Computed values

HSE predicts that CuMn2InS4 [I-42m, tetragonal] (in the unit cell of CuMn2InSe4) has a mean distance to the nearest neighbour of 2.533 Å and a mean distance from the S site to its 4 nearest neighbours of 2.543 Å.
GGA-PBEsol predicts that PbGeAs2 [I-42d, tetragonal] (in the unit cell of CdGeAs2) has a mean distance to the nearest neighbour of 2.450 Å and a mean distance from the Pb site to its 4 nearest neighbours of 2.753 Å.
r²SCAN predicts that Lu2Sc6SbAs7 [Imm2, orthorhombic] (under uniaxial strain of +2% in the [010] direction, other dimensions fixed) has a mean distance to the nearest neighbour of 2.767 Å, a shortest distance from Sb to its first shell of neighbours of 2.826 Å and a longest distance from Sb to its first shell of neighbours of 2.910 Å.
GGA-PBEsol predicts that Fe [Fm-3m, cubic] (applied [001]–[110] shear of +1.2%) has a mean distance to the nearest neighbour of 2.396 Å, a shortest distance from Fe to its first shell of neighbours of 2.396 Å and a longest distance from Fe to its first shell of neighbours of 2.417 Å.
r²SCAN predicts that Nb3Ta2Mo2 [R-3m, rhombohedral] (in the unit cell of Nb3Ru2Mo2) has a mean distance to the nearest neighbour of 2.706 Å and a mean distance from the Ta site to its 14 nearest neighbours of 2.929 Å.
HSE predicts that Ca3Ga3Si2SbO14 [P321, trigonal] ((0001) biaxial strain, ε∥ = +3%, ε⊥ = 0) has a mean distance to the nearest neighbour of 1.838 Å, a shortest distance from Ga to its first shell of neighbours of 1.849 Å and a longest distance from Ga to its first shell of neighbours of 1.878 Å.
r²SCAN gives CoAl6Ge2 [P-6, hexagonal] (under uniaxial strain of -4.5% in the [11-20] direction, other dimensions fixed) a mean distance to the nearest neighbour of 2.417 Å, a shortest distance from Co to its first shell of neighbours of 2.310 Å and a longest distance from Co to its first shell of neighbours of 2.499 Å.
HSE predicts that RbKCdO2 [I4mm, tetragonal] ((001) biaxial strain, ε∥ = +3%, ε⊥ = 0) has a mean distance to the nearest neighbour of 2.283 Å, a shortest distance from O to its first shell of neighbours of 1.972 Å and a longest distance from O to its first shell of neighbours of 1.973 Å.